First-principles data

DFT (r2SCAN) predicts that Ru2Mg4LiH13 in P63/mmc has a number of 4d electrons per ruthenium atom in filled states of 7.9, an occupied Ru 4d band centre relative to the VBM of -1.29 eV, a number of 1s electrons per hydrogen atom in filled states of 1.4 and an occupied H 1s band centre relative to the VBM of -3.01 eV.
DFT (r2SCAN) predicts that Mg6YCa5 in Immm has a C11 of 62.9 GPa, a C12 of 23.8 GPa, a C13 of 0.1 GPa, a C22 of 40.4 GPa, a C23 of 23.7 GPa and a C33 of 63.1 GPa.
r2SCAN+rVV10 predicts that RbBi2Cl7 in Cmmm has a cell volume per atom of 31.6 A^3/atom.
DFT (r2SCAN) predicts that Cu4MgGe in F-43m has a cell volume per atom of 13.5 A^3/atom.
DFT (r2SCAN) predicts that PtCo2CaSi2 in Imma has a C_abs/V of a small sphere in water (400–700 nm) of 17 μm²/μm³ and a C_abs/V of a small sphere in water (700–1350 nm) of 5.6 μm²/μm³.
DFT (r2SCAN) gives Hf2NbMn8Al in P3m1 an avg. Bader vol. (Hf) of 14.9 Å³, an avg. Bader vol. (Nb) of 17.0 Å³, an avg. Bader vol. (Mn) of 14.8 Å³ and an avg. Bader vol. (Al) of 14.2 Å³.
DFT (r2SCAN) predicts that Zn4AgY in P6/mmm has a number of 4d electrons per yttrium atom in filled states of 2.8, an Y 4d-band center vs. EF (occupied states) of -1.95 eV, a number of 4d electrons per silver atom in filled states of 9.8, an Ag 4d-band center vs. EF (occupied states) of -5.22 eV, a number of 3d electrons per zinc atom in filled states of 10 and a Zn 3d-band center vs. EF (occupied states) of -7.56 eV.
r2SCAN shifted to the HSE06 gap gives Mo2RhTlO8 in P-3m1 a RI (long-wavelength limit) of 2.12, a high-frequency dielectric constant of 4.51, an index of refraction at 589 nm of 2.21, an optical birefringence (λ → ∞) of 0.088, a birefringence at 589 nm of 0.133 and an Abbe number Vd of 16.
DFT (r2SCAN) predicts that Au4Mg2Ca in I4/mmm has an average Bader charge of Ca of 1.47 e, an average Bader charge of Mg of 1.58 e and an average Bader charge of Au of -1.16 e.
DFT (r2SCAN) gives Hf3O3N2 in Cm a C44 of 105 GPa, a C55 of 89.1 GPa, a C66 of 39.9 GPa, a C15 of 4.6 GPa, a C25 of -1.6 GPa and a C35 of -6.6 GPa.
DFT (r2SCAN) predicts that RhNiY2 in P21/m has a density of states at the Fermi level of 0.59 per eV per atom.
DFT (r2SCAN) gives Ga2Ru2La2C in C2/m (remark: metallic, and in good metals electrons carry most of the heat) a carrier thermal conductivity at 300 K according to the Wiedemann–Franz law of 13 W m⁻¹ K⁻¹, a K/G of 2.02, a longitudinal sound velocity of 4.18 km s⁻¹, a shear-wave speed cs of 2.28 km s⁻¹, a mean sound velocity vm of 2.55 km s⁻¹, a Debye temperature (ΘD) of 279 K and a minimum phonon thermal conductivity of 0.66 W m⁻¹ K⁻¹.
r2SCAN shifted to the HSE06 gap + SOC gives ScBiGeO5 in C2/c an E_onset (direct absorption, α = 1/μm) of 3.66 eV, a computed onset energy in excess of the band gap Eg of 0.26 eV, an E_onset (direct absorption, α = 10/μm) of 3.98 eV, a direct-transition absorption coefficient α(589 nm) of 0.00 per μm and a η_max of an ideal 0.5 μm thick solar cell (direct transitions only) of 0.8 %.
r2SCAN+rVV10 gives YSe3 in Cmcm a spectral extent of optical hyperbolicity of 2.41 eV and a ⟨ε2^inter⟩ (800–2500 nm) of 14.
DFT (r2SCAN) gives Rb3Pm2ErO6 in C2/m (remark: 4f levels left out) a distance to the convex hull of 6 meV per atom and a ρ of 6.27 g/cc.
DFT (r2SCAN) predicts that Ru2LaSbN in Cmcm has a size of the Ru NMR quadrupolar coupling CQ of 43.1 MHz, a highest Ru NQR frequency of 12.6 MHz, an electric field gradient (EFG) Vzz at antimony nuclei of 4.34 ×10²¹ V/m², an EFG asymmetry (Sb) of 0.39, a size of the Sb NMR quadrupolar coupling CQ of 57.0 MHz and a highest Sb NQR frequency of 16.6 MHz.
DFT (r2SCAN) gives SnCeLi2S4 in P2/m an unscreened plasma frequency of 2.11 eV, a vF,rms of 1.96 ×10⁵ m/s, a bulk resistivity × electron mean free path of 33.9 ×10⁻¹⁶ Ω m², a minimum plasma energy ħω_p of 1.67 eV, a maximum Drude plasma frequency of 2.53 eV and a ρλ product along the best axis of 25.5 ×10⁻¹⁶ Ω m².
r2SCAN+U predicts that CoZnMg6O8 in P4/mmm has a minimum Co–O interatomic distance of 2.11 angstrom, a minimum Mg–O interatomic distance of 2.11 angstrom and a minimum Zn–O interatomic distance of 2.11 angstrom.
r2SCAN+rVV10 predicts that Ag3Sm2CsTe5 in Cmcm has an occupied Te 5s band centre relative to the VBM of -11.07 eV, a number of 5p electrons per tellurium atom in filled states of 4.7 and an occupied Te 5p band centre relative to the VBM of -2.45 eV.
DFT (r2SCAN) gives RhRuCr4 in F-43m a cell volume per atom of 12.1 A^3/atom.
DFT (r2SCAN) gives Fe2Nb2Y in I4/mmm a number of 4d electrons per yttrium atom in filled states of 2.0, an Y 4d-band center vs. EF (occupied states) of -1.91 eV, a number of 4d electrons per niobium atom in filled states of 4.4, a Nb 4d-band center vs. EF (occupied states) of -1.99 eV, a number of 3d electrons per iron atom in filled states of 6.8 and a Fe 3d-band center vs. EF (occupied states) of -1.97 eV.
DFT (r2SCAN) gives Ga3Pd2Mg4 in C2/m an ε″ (interband, 3 eV) of 12 and an ε″ (interband, 5 eV) of 4.8.
DFT (r2SCAN) gives PtLa2Sr in R3m a C_abs/V of a small sphere in water (400–700 nm) of 38 μm²/μm³ and a C_abs/V of a small sphere in water (700–1350 nm) of 7.1 μm²/μm³.
DFT (r2SCAN) gives AlPd4Ge in Pmc21 a real part ε1 of the complex permittivity for 633 nm light of -7.3 and an absorptive part ε2 of the complex permittivity for 633 nm light of 22.
DFT (r2SCAN) predicts that Sm2MnGa6 in Fm-3m (remark: metallic, and in good metals electrons carry most of the heat) has a K/G of 1.69, a longitudinal sound velocity of 4.37 km s⁻¹, a shear-wave speed cs of 2.51 km s⁻¹, a mean sound velocity vm of 2.79 km s⁻¹, a Debye temperature (ΘD) of 311 K and a minimum phonon thermal conductivity of 0.73 W m⁻¹ K⁻¹.
DFT (r2SCAN) gives LiAg2PaS4 in P2/m a density of states effective mass for electrons of 6.1 m_0, a Nc at 300 K of 3.8e+20 cm⁻³, an energy separation between the two lowest conduction bands of 0.00 eV, a hole eff. mass of 0.58 m_0, a density of states effective mass of holes of 0.72 m_0 and a valence-band effective DOS at 300 K of 1.5e+19 cm⁻³.
DFT (r2SCAN) predicts that Ga6V6Sc in Immm has an avg. Bader vol. (Sc) of 11.7 Å³, an avg. Bader vol. (V) of 12.5 Å³ and an avg. Bader vol. (Ga) of 19.8 Å³.
r2SCAN+U predicts that CeB2O4F in Pbca has a separation of the two highest valence bands in the VBM spin channel of 0.00 eV and a separation of the valence-band edges of the two spin channels of 2.95 eV.
DFT (r2SCAN) gives Na2ZrSeS2 in C2/m a distance to the convex hull of 5 meV per atom, a cohesion energy of 4.37 eV/atom and a ρ of 3.50 g/cc.
DFT (r2SCAN) gives AlPt5Si in P4/mmm an E_f of -0.74 eV/atom.
DFT (r2SCAN) predicts that Sn2InMg2 in P4/mbm has an electric field gradient (EFG) Vzz at magnesium nuclei of 0.55 ×10²¹ V/m², an EFG asymmetry (Mg) of 0.16, a size of the Mg NMR quadrupolar coupling CQ of 2.65 MHz, a highest Mg NQR frequency of 0.790 MHz, an electric field gradient (EFG) Vzz at indium nuclei of -5.69 ×10²¹ V/m² and an EFG asymmetry (In) of 0.00.
DFT (r2SCAN) predicts that Ag3PdCa4 in Pmm2 has a resistivity–mean free path product along the worst axis of 26.8 ×10⁻¹⁶ Ω m².